Simulation summary

Formula & Space group & Theory & Result \\
\hline
Ru3Ga2Al & Cmmm & r2SCAN & absorption of a small sphere in water (400 to 700 nm) 23 μm²/μm³; absorption of a small sphere in water (700 to 1350 nm) 4.7 μm²/μm³ \\
Lu2Sc2Si2C & I4/mmm & HSE06 & calculated band gap 0.00 eV \\
Rb$_2$SiSe$_3$ & #12 & r2SCAN+rVV10 & hole mass (along b) 1.6 m_e; hole mass (at 4° from the normal to the ab plane) 1.9 m_e; hole mass (at 4° from a) 4.1 m_e \\
RuBi$_2$LaO$_8$ & #65 & r2SCAN & density 7.09 g/cm³ \\
TiY$_2$Te$_4$ & #12 & r2SCAN+rVV10 & field gradient Vzz (Y) -2.27 ×10²¹ V/m²; field gradient's asymmetry (Y) 0.14; field gradient Vzz (Ti) -4.26 ×10²¹ V/m²; field gradient's asymmetry (Ti) 0.11; quadrupole coupling size (Ti) 25.4 MHz; highest NQR line (Ti) 5.44 MHz \\
CeCsS$_2$Cl & #11 & r2SCAN+rVV10 & mean Bader charge (Cs) 0.84 e; mean Bader charge (Ce) 2.00 e; mean Bader charge (S) -1.06 e; mean Bader charge (Cl) -0.72 e \\
Ga$_3$Rh$_4$Ti & #123 & r2SCAN & field gradient Vzz (Ti) 0.07 ×10²¹ V/m²; field gradient's asymmetry (Ti) 0.00; quadrupole coupling size (Ti) 0.414 MHz; highest NQR line (Ti) 0.089 MHz; field gradient Vzz (Rh) -2.38 ×10²¹ V/m²; field gradient's asymmetry (Rh) 0.51 \\
In$_7$MgBa$_{12}$ & #148 & r2SCAN & mean Bader basin volume (Ba) 45.6 Å³; mean Bader basin volume (Mg) 12.2 Å³; mean Bader basin volume (In) 57.5 Å³ \\